DFT results

- In3Se2 in Fdd2, no. 43, (100)-oriented surface, thickness t = 6.1 Å: PBEsol mean distance to the nearest neighbour 2.717 Å, distance between the film's outermost nuclei 5.637 Å, shortest distance between two atoms 2.646 Å
- Ba2SbSnP in P21/m, (010) surface, 4.6 Å film: HSE06 mean distance to the nearest neighbour 2.781 Å, distance between the film's outermost nuclei 3.155 Å, shortest distance between two atoms 2.452 Å
- K2MnCl4Br2 in I4/mmm, no. 139, (101)-oriented surface, thickness t = 11.3 Å: HSE06 mean distance to the nearest neighbour 2.544 Å, distance between the film's outermost nuclei 9.164 Å, shortest distance between two atoms 2.269 Å
- CrNi5 in P4/mmm, no. 123, (101)-oriented surface, thickness t = 9.5 Å: r2SCAN (remark: doubtful) mean distance to the nearest neighbour 2.408 Å, distance between the film's outermost nuclei 8.602 Å, shortest distance between two atoms 2.362 Å
- In8GaSn6 in R-3, (0001) surface, 12.7 Å film: PBEsol mean distance to the nearest neighbour 3.062 Å, distance between the film's outermost nuclei 11.30 Å, shortest distance between two atoms 2.963 Å
- WCo3 in I4/mmm, no. 139, (100)-oriented surface, thickness t = 3.6 Å: PBEsol mean distance to the nearest neighbour 2.350 Å, distance between the film's outermost nuclei 1.961 Å, shortest distance between two atoms 2.343 Å
- AgTeI in C2/m, no. 12, (110)-oriented surface, thickness t = 11.7 Å: r2SCAN mean distance to the nearest neighbour 2.746 Å, distance between the film's outermost nuclei 11.84 Å, shortest distance between two atoms 2.700 Å
- ScZrGe4 in Amm2, no. 38, (010)-oriented surface, thickness t = 5.7 Å: r2SCAN mean distance to the nearest neighbour 2.644 Å, distance between the film's outermost nuclei 3.948 Å, shortest distance between two atoms 2.435 Å
- Fr2PdBr6 in Fm-3m, no. 225, (111)-oriented surface, thickness t = 18.6 Å: HSE06 mean distance to the nearest neighbour 2.789 Å, distance between the film's outermost nuclei 15.64 Å, shortest distance between two atoms 2.472 Å
- Ir3Co4 in R3m, no. 160, (11-20)-oriented surface, thickness t = 5.2 Å: PBEsol mean distance to the nearest neighbour 2.388 Å, distance between the film's outermost nuclei 3.747 Å, shortest distance between two atoms 2.303 Å
- BaZn2Al5 in Immm, (100) surface, 6.3 Å film: r2SCAN mean distance to the nearest neighbour 2.673 Å, distance between the film's outermost nuclei 4.760 Å, shortest distance between two atoms 2.505 Å
- LaGa2Al4 in Cmmm, no. 65, (100)-oriented surface, thickness t = 8.5 Å: r2SCAN mean distance to the nearest neighbour 2.688 Å, distance between the film's outermost nuclei 6.936 Å, shortest distance between two atoms 2.432 Å